Simulation summary

| compound | symmetry | method | result |
|---|---|---|---|
| tetragonal ScNi₄P₃ | P4/mmm | DFT (r2SCAN) | interband ε2 (3 eV) 12; interband ε2 (5 eV) 8.0 |
| cubic MnFe₄Ru | F4̄3m | DFT (r2SCAN) | interband ε2 (0.5 eV) 35; interband ε2 (0.75 eV) 82; interband ε2 (1 eV) 71; interband ε2 (1.25 eV) 51; interband ε2 (1.5 eV) 29; interband ε2 (2 eV) 27 |